Within PBEsol ΔSCF on r2SCAN+rVV10 geometries, an F atom (in BF2; bonded to B; one of 2 alike) of reacted BF3 (split into CH3BF2 (with CH3 from the slab, with no bond to the surface) and F (on Si)) on non-crystalline SiO₂ carrying 4.1 Si-CH₃ terminations per nm² of surface (adsorption density 0.69 nm⁻²) (remark: its lab check passed, but had no case like this; one small patch, and a learned potential made the glass; other products may be lower) is found to have a binding energy E_b of the fluorine 1s level with respect to the vacuum level of the surface without adsorbates (calibrated to one measured line) of 691.81 eV.
Within harmonic transition-state theory on r2SCAN+rVV10//rev-vdW-DF2, HCHO* dissociation to CH₂* + O* at the (111) surface of copper (remark: the same calculation in rev-vdW-DF2 missed its lab check on barriers) is found to have a log₁₀ of the forward rate constant k_f (s⁻¹) at 200 °C of 0.5, a log₁₀ of the forward rate constant k_f (s⁻¹) at 300 °C of 2.6, a log₁₀ of the forward rate constant k_f (s⁻¹) at 400 °C of 4.1, a log10 of the reverse rate constant in s⁻¹ at 300 °C, per site at unit coverages of 4.0 and a log10 of the reaction probability per gas-surface collision at 300 °C of -9.1.